Calculated properties

the gas-phase abstraction reaction of H atoms with HfI4 to give HfI3 and HI was studied in ωB97X-D3(BJ), where its Hirshfeld charge q(Hf) in the first product equals 0.37 e, its H-I distance (new bond, second product) equals 1.61 angstrom and its H-I Mayer BO (bond formed, product 2) equals 0.99.
Within ωB97X-D3(BJ), the gas-phase abstraction HfCl4 + SiCl3 → HfCl3 + SiCl4 is found to have a Hirshfeld charge q(Hf) in the first product of 0.57 e, a Si-Cl distance (new bond, second product) of 2.02 angstrom, a Si-Cl Mayer BO (bond formed, product 2) of 1.25 and a charge on the silicon centre in the second product by Hirshfeld partitioning of 0.34 e.